Computed values

1. Ba1 Cu4 O4 (P4/nbm, tetragonal): r2SCAN+U magnetisation 0.18 T, spin polarisation at Fermi level -100 %
2. La1 P2 Rh5 Sb1 (P4/mmm, tetragonal): DFT (r2SCAN) quadrupole coupling size (Sb) 48.2 MHz, highest NQR line (Sb) 14.5 MHz, field gradient Vzz (P) -4.41 ×10²¹ V/m², field gradient's asymmetry (P) 0.00
3. Na2 Pa1 S6 Y2 (C2/m, monoclinic): r2SCAN+rVV10 energy above hull 46 meV/atom, cohesive energy 5.35 eV/atom, density 3.96 g/cm³, formation energy with spin-orbit coupling -2.051 eV/atom
4. Ag3 Cd4 F12 Rb1 (Im$\bar{3}$, cubic): r2SCAN shifted to the HSE06 gap onset of direct absorption at 10 per μm 6.25 eV, direct absorption at 589 nm 0.00 per μm, efficiency of an ideal solar cell 0.5 μm thick by direct absorption 0.9 %
5. Pb6MoO6(BO3)2 (Cmcm): r2SCAN+rVV10 shifted to the HSE06 gap onset of direct absorption at 1 per μm 3.56 eV, computed onset above band gap 0.56 eV, onset of direct absorption at 10 per μm 3.97 eV, direct absorption at 589 nm 0.00 per μm, efficiency of an ideal solar cell 0.5 μm thick by direct absorption 0.9 %
6. Ag2 As1 Cs1 O4 (I$\bar{4}$2m, tetragonal): DFT (r2SCAN) hole mass (in the ab plane) 1.6 m_e, hole mass (along c) 2.1 m_e
7. Pd2Cu2Ag2Au (C2/m): DFT (r2SCAN) mean interband ε2 from 800 to 2500 nm 27
8. C13H20BrNO2 (P-1): r2SCAN+rVV10 field gradient Vzz (N) 0.58 ×10²¹ V/m², field gradient's asymmetry (N) 0.30, quadrupole coupling size (N) 0.285 MHz, highest NQR line (N) 0.235 MHz, field gradient Vzz (Br) 3.82 ×10²¹ V/m², field gradient's asymmetry (Br) 0.77
9. Ni1 Ru6 V5 (Immm, orthorhombic): DFT (r2SCAN) formation energy -0.3 eV per atom
10. HfZr5 (P-62m): DFT (r2SCAN) computed band gap with spin-orbit coupling 0.00 eV
11. Hf1 Te1 (P4/nmm, tetragonal): r2SCAN+rVV10 electrons per atom (filled shells, Hf 5d) 3.2, band centre from the Fermi level (filled shells, Hf 5d) -3.10 eV, electrons per atom (filled shells, Te 5s) 1.7, band centre from the Fermi level (filled shells, Te 5s) -12.80 eV, electrons per atom (filled shells, Te 5p) 4.3, band centre from the Fermi level (filled shells, Te 5p) -4.52 eV
12. FrSb(AsO4)2 (P-3): r2SCAN + SOC valence spin splitting 0.00 meV, valence spin splitting coefficient α 0.00 eV Å, conduction spin splitting 0.00 meV, conduction spin splitting coefficient α 0.00 eV Å
13. Ba2Ag5Ga4 (Fmmm): DFT (r2SCAN) wavelength (dip in reflectance) 470 nm, reflectance (dip in reflectance) 54 %
14. Au1 In4 Sr5 (P4/mmm, tetragonal): DFT (r2SCAN) resistivity times mean free path along worst axis 20.5 ×10⁻¹⁶ Ω m²
15. Ca2 I1 O6 Os1 (C2/m, monoclinic): DFT (r2SCAN) hole mass (at 4° from a) 0.89 m_e, hole mass (at 4° from the normal to the ab plane) 6.9 m_e, hole mass (along b) 14 m_e
16. thallium metaniobate (TlNbO$_3$) (R$\bar{3}$, rhombohedral): r2SCAN+rVV10 hydrostatic bulk modulus 30.7 GPa
17. Ag3 La4 Sn1 (I4/mmm, tetragonal): DFT (r2SCAN) width of hyperbolic range 0.00 eV, mean interband ε2 from 800 to 2500 nm 34
18. Cl6 K4 Pb1 (R$\bar{3}$c, rhombohedral): r2SCAN+rVV10 formation energy -2.0 eV per atom
19. Mg2Pt5Sb (Pbam): DFT (r2SCAN) reflectance (450 nm) 59 %, reflectance (550 nm) 67 %, reflectance (633 nm) 68 %, reflectance (650 nm) 68 %
20. YRuSi (Pnma): DFT (r2SCAN) mean interband ε2 from 800 to 2500 nm 27
21. ordered MoSe$_{0.5}$S$_{1.5}$ (P$\bar{6}$m2, hexagonal): r2SCAN+rVV10 gap slope with pressure -31.2 meV/GPa, computed gap slope with log volume 1.26 eV, computed least direct gap slope with log volume -1.78 eV, hydrostatic bulk modulus 40.2 GPa
22. RbHg2TcBr8 (P-1): r2SCAN+rVV10 computed band gap 0.7 eV
23. Ga1 I6 Na2 Tl3 (C2/m, monoclinic): r2SCAN+rVV10 formation energy -0.9 eV per atom
24. Ge2 Ni1 Rh1 Sr2 (Ibam, orthorhombic): r2SCAN+rVV10 resistivity times mean free path along worst axis 32.7 ×10⁻¹⁶ Ω m²
25. YCo2Al9 (P6/mmm): DFT (r2SCAN) colour CIELAB (L*) 82, colour CIELAB (a*) -1, colour CIELAB (b*) 4, colour CIELAB (C*) 4
26. Ga1 K3 Se3 (C2/m, monoclinic): r2SCAN+rVV10 volume 32 Å³ per atom
27. Mg2 S1 Sn1 (R$\bar{3}$m, rhombohedral): DFT (r2SCAN) states at the Fermi level 0.12 per eV per atom
28. itsiite (Ba$_2$CaSi$_4$B$_2$O$_{14}$): hybrid DFT (HSE06) computed least direct gap 6.72 eV, computed band gap with spin-orbit coupling 6.68 eV
29. Fe4CoSi (P4/mmm): DFT (r2SCAN) plasma frequency 3.48 eV, rms Fermi velocity 3.22 ×10⁵ m/s, resistivity times mean free path 15.7 ×10⁻¹⁶ Ω m², lowest plasma frequency 1.06 eV, highest plasma frequency 4.19 eV, resistivity times mean free path along best axis 11.0 ×10⁻¹⁶ Ω m²
30. Bi1 O6 Ti1 U1 (P$\bar{3}$1c, trigonal): r2SCAN+U electron density of states mass 2.9 m_e, effective density of conduction states at 300 K 1.2e+20 per cm³, distance to the next conduction band of its spin 0.02 eV, distance to the conduction bottom of the other spin 0.13 eV, hole mass 36 m_e, hole density of states mass 19 m_e
31. Au5 Cu2 (C2/c, monoclinic): DFT (r2SCAN) mean Bader charge (Cu) 0.41 e, mean Bader charge (Au) -0.16 e
32. germanium(II) telluride (GeTe) (Cmcm, orthorhombic): r2SCAN+rVV10 shifted to the HSE06 gap refractive index at 589 nm (along a) 2.52, refractive index at 589 nm (along b) 4.58, refractive index at 589 nm (along c) 2.43; vs expt.: GeTe (R3m): refractive index 6 (polycrystal, 298 K, zero-frequency limit, electronic part only); GeTe (distorted rock-salt, R3m): refractive index 6 (electronic part, low-frequency (long-wavelength) limit)